First-principles data

r2SCAN meta-GGA gives a (110) film of TaPd2Zn (about 8 Å thick) an electron work function of 4.5 eV.
HISS predicts that a 2D slab of HfAg2Cl6 has a theoretical largest Eg near the Fermi energy of 4.855 eV and a theoretical highest occupied to lowest unoccupied eigenvalue gap of 4.855 eV.
HSE06 hybrid DFT gives the (100) surface of Zr2Pt2Ga (C2/c) (17.7 Å film) a near-Fermi-level density of states (DOS, window half-width ≈ 0.2 eV) of 0.589 states/eV per atom.
vdW-DF-C09 gives a (100)-oriented surface of FeNb2 (I4/mmm, No. 139) (7.8 Å thick) (remark: doubtful: it includes the strain energy of another functional's geometry) a γ_surf of 3.1 J/m^2.
DFT (PBEsol) gives VNi2Ru2Si3 (P-4m2) a near-Fermi-level density of states (DOS, window half-width ≈ 0.4 eV) of 0.624 states/eV per atom.
HSE06 hybrid DFT predicts that the (100) surface of InAl4P5 (I-4) (17.5 Å film) has a mean nearest-neighbour (NN) spacing of 2.384 Å, a distance between the top and bottom atomic planes of the slab of 16.69 Å and a shortest interatomic contact of 2.331 Å.
WC gives HgZn2S3 (R3m) an effective mass of electrons of 0.11 m_0.
HSE06 hybrid DFT predicts that a (010)-oriented surface of iridium monoboride (Pnma, No. 62) (5.7 Å thick) has a near-Fermi-level density of states (DOS, window half-width ≈ 0.4 eV) of 0.187 states/eV per atom.
DFT (PBEsol) predicts that the (010) surface of Ca2PtAu (Amm2) (3.9 Å film) has an electron work function of 2.5 eV.
HSE06 hybrid DFT predicts that PdRh2MgB (P2/m, No. 10) has a near-Fermi-level density of states (DOS, window half-width ≈ 0.4 eV) of 0.607 states/eV per atom.
DFT (PBEsol) gives CaLa3Pt2 (Pmc21) a lattice constant a of 4.918 Å, a unit-cell edge length b of 9.019 Å, a lattice constant c of 7.392 Å, a density of 8.579 g/cm^3, a mean nearest-neighbour (NN) spacing of 2.930 Å and a shortest interatomic contact of 2.898 Å.
optB88-vdW predicts that an Al-on-Sn substitution (Al_Sn) in SnAu3Sc4 (R-3m, No. 166) (1-in-4 replacement) has a near-Fermi-level density of states (DOS, window half-width ≈ 0.4 eV) of 0.859 states/eV per atom.
OFR2 predicts that Al4Cu2Fe (I4/mmm, No. 139) (remark: doubtful: it includes the strain energy of another functional's geometry) has a formation enthalpy of -0.2 eV/atom.
DFT (PBEsol) predicts that a (001)-oriented surface of InCo8 (I4/mmm, No. 139) (3.6 Å thick) has an electron work function of 4.5 eV.
MACE-MPA-0 (machine-learned potential) predicts that Mo8WNb2 (C2/m, No. 12) (remark: without LO-TO splitting) has a top zone-centre optical mode of 262 cm⁻¹.
DFT (PBEsol) gives a (0001)-oriented surface of cobalt (P6/mmm, No. 191) (8.8 Å thick) (remark: doubtful) a magnetocrystalline anisotropy energy E_MCA (positive favors an easy axis) of -0.057 meV/atom and a magnetocrystalline anisotropy energy per unit film area (positive for an easy axis) of -0.762 mJ/m².